{"compound": "BiTaO5", "space_group": "P-1", "method": "r2SCAN meta-GGA", "computed band gap E_g [eV]": 1.4}
{"compound": "La2Ti3O9", "space_group": "I4/mcm, no. 140", "method": "r2SCAN meta-GGA", "computed band gap E_g [eV]": 2.8}
{"compound": "Ti12Pt2Au4C9", "space_group": "C2/m", "method": "r2SCAN meta-GGA", "computed band gap E_g [eV]": 0.0}
{"compound": "CaZn2MnN16H32Cl8", "space_group": "P2/m", "method": "HSE06 hybrid DFT", "computed band gap E_g [eV]": 4.8}
{"compound": "ordered Cd0.4Zn0.6O", "space_group": "Pna2_1, no. 33", "experiment": "Cd0.4Zn0.6O (alloy, wurtzite, P63mc): optical gap = 2.95 eV (direct, electrodeposited polycrystalline film, optical transmission)", "method": "HSE06 hybrid DFT", "computed band gap E_g [eV]": 1.8}
{"compound": "Ba5Hg3O", "space_group": "I4/mcm, no. 140", "method": "HSE06 hybrid DFT", "computed band gap E_g [eV]": 0.0}
{"compound": "KAgZrSeS2", "space_group": "P2_1/m, no. 11", "method": "DD-RSH-CAM with spin-orbit coupling", "computed band gap E_g [eV]": 1.5}
{"compound": "Ba2SnWO6", "space_group": "P2_1/c, no. 14", "method": "HSE06 hybrid DFT", "computed band gap E_g [eV]": 2.6}
{"compound": "copper bismuthate", "space_group": "P4_2/mbc, no. 135", "experiment": "Bi2CuO4 (P4/ncc): band gap = 1.75 eV", "method": "HSE06 hybrid DFT", "computed band gap E_g [eV]": 3.3}
{"compound": "LaAlN2", "space_group": "I-42d, no. 122", "method": "HSE06 hybrid DFT", "computed band gap E_g [eV]": 3.3}
{"compound": "Ti2CuHg2", "space_group": "I4/mmm, no. 139", "method": "r2SCAN+rVV10", "computed band gap E_g [eV]": 0.0}
{"compound": "Tb3Ir2Ge3", "space_group": "Cmcm", "method": "r2SCAN meta-GGA", "remark": "4f levels left out", "computed band gap E_g [eV]": 0.0}
{"compound": "TiTaS", "space_group": "P4/nmm, no. 129", "method": "r2SCAN meta-GGA", "computed band gap E_g [eV]": 0.0}
{"compound": "WTc3C2", "space_group": "P-6m2", "method": "r2SCAN meta-GGA", "computed band gap E_g [eV]": 0.0}
{"compound": "CsBeSiH5", "space_group": "C2/m", "method": "r2SCANh", "computed band gap E_g [eV]": 4.2}
{"compound": "AgMg3GaTe5", "space_group": "P2_1, no. 4", "method": "HSE06 hybrid DFT", "computed band gap E_g [eV]": 2.0}
{"compound": "CaMg3Te4", "space_group": "P-3m1, no. 164", "method": "HSE06 hybrid DFT", "computed band gap E_g [eV]": 2.3}
{"compound": "NdYBI2Br6", "space_group": "P1, no. 1", "method": "HSE06 hybrid DFT", "remark": "4f levels left out", "computed band gap E_g [eV]": 3.5}
{"compound": "rutile-type ZrO2", "space_group": "P42/mnm", "experiment": "ZrO2 (phase not stated): band gap = 5.8 eV (gate oxide)", "method": "an optimally tuned hybrid with spin-orbit coupling", "computed band gap E_g [eV]": 5.8}
{"compound": "La4Sb2O", "space_group": "I4/mmm, no. 139", "method": "r2SCAN+rVV10", "computed band gap E_g [eV]": 0.0}
{"compound": "ZnBeGeSiN4", "space_group": "Pc, no. 7", "method": "HSE06 hybrid DFT", "computed band gap E_g [eV]": 5.0}
{"compound": "Ca3TiO5", "space_group": "P4/mmm, no. 123", "method": "HSE06 hybrid DFT", "computed band gap E_g [eV]": 3.8}
{"compound": "Na9CaZr24N36", "space_group": "Pm, no. 6", "method": "r2SCAN meta-GGA", "computed band gap E_g [eV]": 0.0}
{"compound": "Rh3Au3Zn4", "space_group": "Pmma, no. 51", "method": "r2SCAN meta-GGA", "computed band gap E_g [eV]": 0.0}
{"compound": "ZnGaAl2SiN5", "space_group": "P2_1, no. 4", "method": "HSE06 hybrid DFT", "computed band gap E_g [eV]": 4.8}
{"compound": "Al4Si33C36", "space_group": "P3m1, no. 156", "method": "r2SCAN meta-GGA", "computed band gap E_g [eV]": 2.1}
{"compound": "Ca4Pt3TiO12", "space_group": "R-3, no. 148", "method": "r2SCAN meta-GGA", "computed band gap E_g [eV]": 1.9}
{"compound": "TiO2", "space_group": "Fd-3m", "experiment": "TiO2 (phase not stated): band gap = 3.2 eV (bulk)", "method": "HSE06 hybrid DFT", "computed band gap E_g [eV]": 5.0}
{"compound": "Y7Ni4Sb3Te6", "space_group": "P31m, no. 157", "method": "evGW0", "computed band gap E_g [eV]": 0.6}
{"compound": "Ba2VI6", "space_group": "P21/c", "method": "r2SCAN+U+rVV10", "computed band gap E_g [eV]": 2.9}
{"compound": "Li6MgTe4", "space_group": "P42/nmc", "method": "r2SCAN meta-GGA", "computed band gap E_g [eV]": 3.1}
{"compound": "SrCa2N2", "space_group": "C2/m", "method": "HSE06 hybrid DFT", "computed band gap E_g [eV]": 0.9}